Simulation summary

| crystal | space group | case | observed | theory | remark | formation enthalpy [eV/atom] |
|---|---|---|---|---|---|---|
| trigonal TiHf2N3 | P-3m1, trigonal | - | - | DFT-PBE | - | -1.73 |
| tetragonal TaSF2 | P4/mmm, tetragonal | - | - | PET-MAD-S 1.6 (machine-learned potential) | - | -2.21 |
| CuNi4FeS8 | F-43m | - | - | DFT-PBEsol | - | -0.43 |
| trigonal Sc2Pb2Se5 | P-3m1, trigonal | ordered, space group P-3m1, 43% unlike pairs | - | rev-vdW-DF2 | - | -1.11 |
| trigonal TiZr2C3 | P-3m1, trigonal | - | - | DFT-PBE | - | -0.86 |
| pre-perovskite PbTiO3 | I4/m | - | PbTiO3 (macedonite, P4mm): formation enthalpy = -1198.7 kJ/mol (298.15 K) | MS2 | doubtful: it includes the strain energy of another functional's geometry | -2.44 |
| orthorhombic Hg3Zn2SeTe4 | Imm2, orthorhombic | - | - | DFT-PBEsol | - | -0.25 |
| tetragonal InSc4N5 | I4/m, tetragonal | - | - | DFT (r2SCAN) | - | -1.74 |